With r2SCAN+rVV10, we obtain for Ir2As [Fm-3m] a bulk modulus of 268 GPa. With r2SCAN+U, we obtain for As1 Cu1 Ni1 O4 [P-1] a volume of 13.5 Å³ per atom. Calculations on the (110) facet of Al2 Be1 C2 [I-42d] with DFT (r2SCAN) yield an ionization potential of 5.04 eV. Calculations on the (001) surface of Ag5Hg2In5(SO4)12 [P2/m] with DFT (r2SCAN) yield a surface energy of 0.43 J/m². Calculations on BaMgSbF [P4/nmm] with hybrid DFT (HSE06) yield a calculated least direct gap of 1.75 eV and a calculated band gap with spin-orbit coupling of 1.53 eV. With hybrid DFT (HSE06), we obtain for O6 Rb1 Ta1 Te1 [P-31c] an energy of formation of -1.93 eV per atom. With DFT (r2SCAN), we obtain for the (101) facet of O7 Sc3 Y2 [C2/m] a work function of 3.38 eV. With r2SCAN+U+rVV10, we obtain for Cu1 La2 O12 Se4 [P21/c] a largest atomic moment of 0.70 μB, a magnetisation of 0.00 T and a lead of parallel spins over the best other order of -1 meV per magnetic atom.